{"compound": "clean (001) surface of silicon with 2×1 periodicity", "system": "reaction PH2C(CH3)3(g) → PHC(CH3)3* + H* (dissociative adsorption) at neighbouring atoms of two dimers in one row (bare Si and bare Si), 2.36 nm² surface cell", "method": "r2SCAN+rVV10", "remark": "not checked against measurements", "adsorption energy prior to reaction, negative for binding [eV]": -1.82}
{"compound": "α-cristobalite SiO2(101) surface with a single-silanol density of 4.9 nm⁻²", "system": "reaction O-H* + AlMe2Cl → O-AlMeCl* + CH4 (first ligand exchange), 1.63 nm² surface cell", "method": "ωB97M-V//r2SCAN+rVV10 with a CCSD(T) cluster correction", "remark": "not checked against measurements", "adsorption energy prior to reaction, negative for binding [eV]": -1.42, "reaction energy from separated reactants to separated products [eV]": -2.85, "ΔE_rxn from the separated reactants to the adsorbed products, prior to desorption [eV]": -3.02, "desorption energy of the gaseous product [eV]": 0.17}
{"compound": "H-covered Si(001)-2×1", "system": "reaction SnCl2(g) + H* → SnHCl2* (insertion in a surface bond) at a surface Ge atom next to Si, 2.36 nm² cell", "method": "HSE06-D3(BJ)//r2SCAN+rVV10 with a CCSD(T) cluster correction", "remark": "not checked against measurements", "adsorption energy prior to reaction (negative values indicate binding) [eV]": -0.70, "ΔE from reactants at infinite separation to product [eV]": -0.75}
{"compound": "Cl-covered Ge(111)", "system": "reaction PH3(g) + Cl* → PH2* + HCl(g) (exchange with a surface group; the two bonds swap partners) at a surface Ge atom, 1.25 nm² surface cell", "method": "rev-vdW-DF2//r2SCAN+rVV10", "remark": "not checked against measurements", "adsorption energy prior to reaction, negative for binding [eV]": -0.11, "reaction energy from separated reactants to separated products [eV]": 0.09, "ΔE_rxn from the separated reactants to the adsorbed products, prior to desorption [eV]": -0.06, "desorption energy of the gaseous product [eV]": 0.16}